First-principles data

Mn monomer at a close-packed step on Ni(100) by r2SCAN+rVV10 => energy at the step's foot relative to the terrace -0.391 eV
a single Cu adatom at an A step (with a square microfacet) of Os(0001) by PBEsol => energy at the step's foot relative to the terrace -0.981 eV
a single Au adatom at an A step (with a square microfacet) of Pd(111) by r2SCAN+rVV10 (remark: the slab's magnetism may be an artefact) => energy at the step's foot relative to the terrace -0.772 eV